With TASK on r2SCAN geometries, we obtain for carbon-doped AlSb (F-43m) with a dopant concentration of 2.7×10²⁰ atoms/cm³ (1.56% of the antimony replaced) (periodic doping, neutral charge state, lattice vectors held at pristine r2SCAN+rVV10 values, SOC off) (remark: not checked against measurements) a Fermi level below the valence band edge (undoped host with as many holes in rigid bands) of 0.115 eV and a density of states at the Fermi level (undoped host with as many holes in rigid bands) of 3.5e+21 per eV per cm³.
With transition-state theory on RPBE with r2SCAN+rVV10's prefactor, we obtain for a single Zr adatom at an A step (with a square microfacet) of Ir(111) (remark: the same calculation in r2SCAN+rVV10 missed its lab check on barriers) a rate per path of hopping on the terrace (25 °C) of 1.4e+06 s⁻¹, a rate per path of hopping on the terrace (100 °C) of 2.6e+07 s⁻¹, a rate per path of hopping on the terrace (250 °C) of 7.1e+08 s⁻¹ and a rate per path of hopping on the terrace (400 °C) of 4.4e+09 s⁻¹.
Calculations on an O atom (bonded to H and C; donating 2 H bonds to O) of intact adsorbed acetylacetone (enol) on bare Cu₂O(111) surface (surface concentration Γ = 0.81 nm⁻²) with r2SCAN+rVV10 (remark: another termination may be more stable; the surface is metastable, as it has a lower form; includes a rearrangement of the slab) yield a bond length O-H of 1.00 Å, a bond length O-C of 1.31 Å, a shortest hydrogen-bond length from H to its acceptor (donated to O) of 1.73 Å and a height above the adsorbate-free surface's top heavy atom of 2.5 Å.
With r2SCAN+rVV10//rev-vdW-DF2, we obtain for the reaction N2O* → N2* + O* on Mo(110) precovered with 2.7 CH2CHCH2 per nm² (1.12 nm² cell) (remark: the same calculation in rev-vdW-DF2 missed its lab check on clean surfaces' barriers) a reverse activation barrier from the separately adsorbed products of 3.30 eV and an energy of the transition state relative to the gas-phase reactant of -3.44 eV.
Calculations on Hf(NH₃)Br* dissociation into HfBr* and NH₃* on the Hf/N-terminated HfN(100) surface with harmonic transition-state theory on r2SCAN+rVV10//rev-vdW-DF2 (remark: the same calculation in rev-vdW-DF2 missed its lab check on barriers) yield a log10 of the forward rate constant in s⁻¹ (200 °C) of 3.8, a log10 of the forward rate constant in s⁻¹ (300 °C) of 5.3, a log10 of the forward rate constant in s⁻¹ (400 °C) of 6.4 and a log10 of the backward rate constant in s⁻¹ (300 °C, per site at unit coverages) of 6.6.
With LAK on r2SCAN geometries, we obtain for a Zn atom (bonded to 5 O; 2.53 Å from the defect) at interstitial H (charge -1; as H on metal; nearest metals In at 1.8 Å, In at 2.0 Å, Zn at 2.5 Å, Zn at 2.7 Å and In at 2.9 Å) in a-In–Ga–Zn–O with cation ratio In:Ga:Zn = 5:1:3 (remark: such values missed their lab check; a learned potential made the glass; usually not the lowest form at this charge) a quadrupole coupling C_Q of ⁶⁷Zn of -13.2 MHz.
With r2SCAN+rVV10, we obtain for SiH₂I₂ on an unpassivated rutile TiO₂(110) surface (coverage 0.87 per nm², reacted: split into SiH2I (on O and Ti) and I (on Ti), 1 I-Si bond opened) (remark: not checked against measurements; depends on the slab's thickness; other products may be lower) a reactive adsorption energy from the gas (negative if exothermic) of -2.28 eV.
Calculations on an ordered monolayer of the carboxylic acid C7HF5O2 (R-COOH → RCOO* + ½ H2, R = pentafluorophenyl) on bare Al(111) with BEEF-vdW on rev-vdW-DF2 geometries (remark: this kind of calculation missed its lab check) yield a packing density with the lowest energy per molecule (out of 2.9, 3.63 and 4.15) of 3.63 molecules/nm².
With r²SCAN, we obtain for (Sr, Mo):ZrO₂, antipolar orthorhombic Pbca, Sr/(all cations) = 6.25%, Mo/(all cations) = 6.25% (zero stress, one Zr₂₈Sr₂Mo₂O₆₄ special quasirandom structure (SQS)) (remark: not checked against measurements) an energy relative to the polar Pca21 phase of -2.3 meV per formula unit.
Calculations on Be on Ga's site next to F on O's site in beta-Ga2O3 (C2/m) (charge +1, spin 1/2, on the Ga site with 4 O at a mean 1.84 Å and the O site with 3 Ga at a mean 1.91 Å, about C1 symmetry, nucleus: O with 1 Be at 1.74 Å and 2 Ga at 1.93 to 2.13 Å, with the most spin) with DD-PBE0 on HSE06 geometries yield an isotropic ¹⁷O hyperfine coupling a of -68.2 MHz, an axial ¹⁷O hyperfine coupling b (A∥ = a + 2b) of -119 MHz, a quadrupole coupling eQVzz/h of ¹⁷O of -10.6 MHz and a net spin on the atom (in its Voronoi cell) of 0.767 electrons.
Calculations on the gas-phase dissociation Se(tBu)2 → Se(tBu) + tBu with PBE0-D3(BJ)//ωB97X-D3(BJ) (remark: not checked against measurements) yield a bond dissociation energy at 0 K of 2.24 eV.
Calculations on SiH3SiH2 adsorbed on Ru(0001) precovered with 3.1 Me-amd per nm² (1.59 nm² cell, Me-amd: N,N'-dimethylacetamidinate) with RPBE//rev-vdW-DF2 (remark: the same calculation in rev-vdW-DF2 missed its lab check on clean surfaces; an adsorbate has partly split) yield a formation energy (against SiH4(g) and H2(g)) of -1.00 eV.
Calculations on interstitial H near the interface of Al2O3 on As-terminated GaAs(001) (8.8 Å into the GaAs from interface 1, the upper As-terminated (001) face of GaAs against Al2O3, bonded to 1 As + 1 Ga at charge +1, bonded to 1 Ga at charge -1) with HSE (remark: one site in one model; a metastable level; this method missed its lab check; includes rebonding) yield a vertical level above valence band of GaAs (charge 0 to +1) of 0.85 eV, a relaxation energy after the vertical transition (charge 0 to +1) of 0.39 eV and a mass-weighted displacement ΔQ between the charge states (+1/0) of 9.6 amu^½ Å.
With transition-state theory on HSE06-D3(BJ)//r2SCAN+rVV10, we obtain for the reaction GeH4(g) + H* → GeH3* + H2(g) (exchange with a surface group; the molecule's H atom bonds to the surface group's H atom, and the rest of the molecule stays on the surface) at a surface N adatom on H-covered AlN(0001)-2×2 with N adatoms (1.00 nm² cell) (remark: not checked against measurements) a log10 of the rate of crossing the barrier in s⁻¹ (from the gas at 1 Torr, per free site, 1100 °C) of -6.0, a log10 of the rate of crossing the barrier in s⁻¹ (from the gas at 1 Torr, per free site, 1350 °C) of -4.5 and a log10 of the rate of crossing the barrier in s⁻¹ (from the gas at 1 Torr, per free site, 1600 °C) of -3.4.
Calculations on Al on Si's site next to Cl on C's site in 4H-SiC (P63mc) (4H polytype, charge -1, spin 1/2, on the hexagonal site of C and the quasi-cubic site of Si, about C1 symmetry, nucleus: Si with 4 C at 1.88 to 1.90 Å, 2.65 Å from the atom with the most spin) with r2SCAN on HSE06 geometries (remark: rough, as it's sensitive to the k-mesh; the isotropic part lacks core polarization) yield an isotropic ²⁹Si hyperfine coupling a of -25.5 MHz and an axial ²⁹Si hyperfine coupling b (A∥ = a + 2b) of -1.04 MHz.
With PBEsol on rescaled r2SCAN geometries, we obtain for P at a vacancy trap on the Nb sublattice of NbAl₃ (niobium trialuminide) (#139) (P adjacent to 8 Al, relative to the defect-free crystal and gas-phase P2, pure Nb as reservoir for the removed Nb) (remark: not checked against measurements) a solution energy (without zero-point energy) of 1.49 eV and a solution energy (with zero-point energy from r2SCAN) of 1.52 eV.